{"compound": "UWB4", "space_group": "Cmmm", "system": "O_i^×, calculated in a cell of 24 atoms", "method": "GGA-PBEsol", "maximum host-atom displacement Δr_max [angstrom]": 0.361}
{"compound": "Mg2Ru2P", "space_group": "C2/m", "system": "H_i^×, calculated in a cell of 30 atoms", "method": "r²SCAN", "maximum host-atom displacement Δr_max [angstrom]": 0.117}
{"compound": "In7As5Sb2", "space_group": "Cm", "system": "F_i^×, calculated in a cell of 42 atoms", "method": "r²SCAN", "maximum host-atom displacement Δr_max [angstrom]": 0.286}
{"compound": "SrMoNiP2", "space_group": "I-4m2", "system": "neutral C interstitial, 25-atom cell", "method": "r²SCAN", "maximum host-atom displacement Δr_max [angstrom]": 0.045}
{"compound": "LaZnGa3", "space_group": "P-1", "system": "V_Ga^× (5-fold site), calculated in a cell of 30 atoms", "method": "r²SCAN", "maximum host-atom displacement Δr_max [angstrom]": 0.202}
{"compound": "K2ZnO2", "space_group": "Ibam", "system": "Li_i^×, calculated in a cell of 30 atoms", "method": "r²SCAN", "maximum host-atom displacement Δr_max [angstrom]": 0.659}
{"compound": "BaPtBiO6", "space_group": "P312", "system": "neutral Cu interstitial, 27-atom cell", "method": "r²SCAN", "maximum host-atom displacement Δr_max [angstrom]": 0.473}
{"compound": "CaZrTi2O7", "space_group": "C2", "system": "V_O^× (site 4 of 4), calculated in a cell of 33 atoms", "method": "HSE", "maximum host-atom displacement Δr_max [angstrom]": 0.235}
{"compound": "Ta4Nb3VC8", "space_group": "P2/m", "system": "neutral O interstitial, 32-atom cell", "method": "r²SCAN", "maximum host-atom displacement Δr_max [angstrom]": 0.289}
{"compound": "Cs2SbSnH", "space_group": "P-1", "system": "Cu_i^×, calculated in a cell of 30 atoms", "method": "r²SCAN", "maximum host-atom displacement Δr_max [angstrom]": 0.981}
{"compound": "AlSbSe4", "space_group": "C2/m", "system": "Se_i^×, calculated in a cell of 36 atoms", "method": "rVV10", "maximum host-atom displacement Δr_max [angstrom]": 0.231}
{"compound": "Sr2RuPt3Ge4", "space_group": "P-4m2", "system": "neutral Pt interstitial, 30-atom cell", "method": "r²SCAN", "maximum host-atom displacement Δr_max [angstrom]": 2.017}